Simulation summary

Task: estimate the r²SCAN + T-matrix and Boltzmann transport result for an indium atom occupying a carbon lattice site in 3C-silicon carbide (space group F-43m) (charge state +1, 2 unpaired electrons, free-carrier scattering neglected, defect concentration 1 × 10²⁰ cm⁻³) (remark: this method missed its lab check on dopants that give free carriers; the defect's scattering is probably a little low; leaves out scattering by the defect's spin or reorientation; may not be converged in the phonon mesh; rough, as its electronic state depends on the k-points).
Answer: reduction of the lattice thermal conductivity at 300 K 73 % and added thermal resistivity at 300 K 5.2 m K/kW

Q: What does HSE06 (partly with r²SCAN force constants) + T-matrix and Boltzmann transport give for Ba on In's site in ZnInGaO4 (space group R3m) (ordered model, charge -1, no free-carrier scattering, 1e20 defects/cm³, averaged over directions) (remark: the same calculation in r2SCAN missed its lab check on dopants that give free carriers; the defect's scattering is probably a little low; the real, disordered material conducts heat much less well; probably a little high, from the phonon mesh)?
A: The reduction of the lattice thermal conductivity at 300 K is 20 % and the added thermal resistivity at 300 K is 9.9 m K/kW.

Task: estimate the PBEsol (partly with r²SCAN force constants) + T-matrix and Boltzmann transport result for an interstitial cobalt atom in cubic gallium arsenide (charge state +1, 2 unpaired electrons, free-carrier scattering neglected, defect concentration 1 × 10²⁰ cm⁻³) (remark: the same calculation in r2SCAN missed its lab check on dopants that give free carriers; the defect's scattering is probably a little low; leaves out scattering by the defect's spin or reorientation).
Answer: reduction of the lattice thermal conductivity at 300 K 33 % and added thermal resistivity at 300 K 14 m K/kW